Al₇As₂Sb₅ (space group R3m, #160), +1% uniaxial strain along [11-20] | PET-OMAD-S (machine-learned potential) (remark: without LO-TO splitting) | highest phonon wavenumber at q = 0 (without LO–TO splitting) 350 cm⁻¹
ordered Ga₀.₂₅Al₀.₇₅ (space group Cmmm, #65) | DFT (PBEsol) | calculated band-gap energy 0.0 eV
MnP-type PdSi (space group Pnma) | HSE03 (remark: without LO-TO splitting) | highest phonon wavenumber at q = 0 (without LO–TO splitting) 388 cm⁻¹
enargite Cu₃AsS₄, +0.5% biaxial strain in the (100) plane | HSE12s | calculated band-gap energy 1.7 eV; vs observed: unstrained Cu3AsS4 (enargite, Pmn21): band gap 1.3 eV